{"formula": "iridium", "case": "(110) slab, 4.1 Å slab", "xc": "DFT-PBE", "mean density of states in a window of roughly ±0.2 eV centred on E_F [states/eV per atom]": 1.670}
{"formula": "TaPbSe2", "sg": "P-6m2", "case": "(11-20) surface, 5.2 Å film", "xc": "DFT-PBE", "remark": "doubtful", "mean density of states in a window of roughly ±0.2 eV centred on E_F [states/eV per atom]": 0.656}
{"formula": "FeCo", "sg": "P-6m2, #187", "case": "(11-20) slab, 7.4 Å slab", "xc": "DFT-PBE", "remark": "doubtful", "mean density of states in a window of roughly ±0.2 eV centred on E_F [states/eV per atom]": 2.627}
{"formula": "CuAl2", "sg": "C2/m, #12", "case": "(100) slab, 20.1 Å slab", "xc": "DFT (r2SCAN)", "mean density of states in a window of roughly ±0.2 eV centred on E_F [states/eV per atom]": 0.315}
{"formula": "alpha-zirconium", "sg": "P6_3/mmc, #194", "case": "(0001) slab, 5.2 Å slab", "xc": "DFT-PBE", "mean density of states in a window of roughly ±0.2 eV centred on E_F [states/eV per atom]": 1.737}
{"formula": "AlCoRhTi", "sg": "P4mm, #99", "case": "(110) slab, 8.5 Å slab", "xc": "RPBE", "remark": "doubtful", "mean density of states in a window of roughly ±0.2 eV centred on E_F [states/eV per atom]": 0.359}
{"formula": "WHfO4", "sg": "Cmmm, #65", "case": "(010) slab, 10.5 Å slab", "xc": "DFT-PBE", "mean density of states in a window of roughly ±0.2 eV centred on E_F [states/eV per atom]": 0.682}
{"formula": "D024 HfPd3", "sg": "P63/mmc", "case": "(0001) surface, 16.3 Å film", "xc": "DFT (r2SCAN)", "remark": "doubtful", "mean density of states in a window of roughly ±0.2 eV centred on E_F [states/eV per atom]": 0.143}
{"formula": "fcc cobalt", "case": "(001) slab, 5.2 Å slab", "xc": "DFT-PBEsol", "mean density of states in a window of roughly ±0.2 eV centred on E_F [states/eV per atom]": 1.524, "spin polarization near the Fermi level [%]": -79.77, "largest local magnetic moment (spin contribution) [μB]": 1.835}
{"formula": "Janus PtSSe", "sg": "P3m1, #156", "case": "2D form, 3 monolayers", "xc": "r2SCAN+rVV10", "remark": "doubtful", "mean density of states in a window of roughly ±0.2 eV centred on E_F [states/eV per atom]": 0.123}
{"formula": "Pd2CaAs2", "sg": "I4/mmm, #139", "case": "(100) slab, 6.4 Å slab", "xc": "vdW-DF", "mean density of states in a window of roughly ±0.2 eV centred on E_F [states/eV per atom]": 0.395}
{"formula": "Al4Ni3Pt", "sg": "P4/mmm, #123", "case": "(110) slab, 6.1 Å slab", "xc": "r2SCAN+rVV10", "mean density of states in a window of roughly ±0.2 eV centred on E_F [states/eV per atom]": 0.441}